According to DFT (PBEsol), orthorhombic Mg2Ir3Zn3 (Amm2, No. 38) has a cell volume per atom of 14.7 A^3/atom.